Calculated properties

non-crystalline In-Zn oxide of metal composition In:Zn = 1:1, In atom (bonded to 5 O; 2.11 Å from the defect) at an O vacancy holding one H (charge -1; as H on metal; the missing O was bonded to 1 In and 2 Zn; nearest metals Zn at 1.7 Å, Zn at 1.9 Å, In at 2.1 Å, Zn at 3.3 Å and Zn at 3.5 Å) by HSE06 on r2SCAN geometries (remark: such values missed their lab check, which had only other elements; a learned potential made the glass; it may ionize in a larger cell; metals trap two of the electrons, and in HSE06 such forms are almost never as stable as charge +1; the sign means little, as η is near 1) → quadrupole coupling C_Q of ¹¹⁵In 263 MHz
gas-phase dissociation W(CO)4(PMe3) → W(CO)4 + PMe3 by ωB97M-V//ωB97X-D3(BJ) (remark: not checked against measurements) → bond dissociation energy at 0 K 2.16 eV
a 5-atom In cluster on bare C54-TiSi2(001), unreacted with the surface by r2SCAN+rVV10 (remark: this method missed its lab check; the thin slab distorts; the surface is metastable, as it has a lower form) → energy of the heaped or upright form less the flat-lying form 0.33 eV
baddeleyite-type HfO2, La atom occupying a Hf lattice site next to a F atom occupying an O lattice site, -1 charge state, spin-1/2, at the O site with 3 Hf neighbors at an average distance of 2.08 Å, near-C1 symmetry by DFT-HSE06 (remark: this charge is never the stable one) → net spin on all the F atoms 0.01 electrons, net spin on all the Hf atoms 0.64 electrons, net spin on all the La atoms 0.00 electrons, net spin on all the O atoms 0.35 electrons
P diffusion along the Σ5 (001) twist grain boundary in fcc Rh by DFT-r2SCAN (remark: this method missed its lab check) → segregation energy from its most stable site in bulk Rh (negative if bound) -1.27 eV
4H-SiC (space group P63mc), S on C's site next to a vacancy of Si, 4H polytype, charge +1, spin 3/2, on the hexagonal site of Si and the quasi-cubic site of C, about Cs symmetry by r2SCAN on HSE06 geometries (remark: a state with opposed spins is lower; the ground state is unsure) → net spin on all the C atoms 2.75 electrons, net spin on all the S atoms 0.10 electrons, net spin on all the Si atoms 0.15 electrons
wurtzite AlN (space group P63mc), C on N's site next to Ge on Al's site, charge +1, spin 1/2, about Cs symmetry, nucleus: C with 1 Ge at 1.89 Å and 3 Al at 1.97 to 2.10 Å, part of the defect and with the most spin by DFT-HSE06 → principal ¹³C hyperfine value (smallest in size) -27.4 MHz, principal ¹³C hyperfine value (middle in size) -27.7 MHz, principal ¹³C hyperfine value (largest in size) 139 MHz, core-polarization part of the isotropic ¹³C hyperfine coupling -62.6 MHz
Ru(chd)(CO)3 adsorbed on Al-terminated RuAl(100) precovered with 1.9 CH3CH(CH2)CH3 per nm², 1.61 nm² cell, chd: 1,3-cyclohexadiene by optB88-vdW//rev-vdW-DF2 (remark: the same calculation in rev-vdW-DF2 missed its lab check on clean surfaces) → adsorption energy (negative if bound) -1.75 eV, change in adsorption energy from the clean surface (positive if weaker) -0.34 eV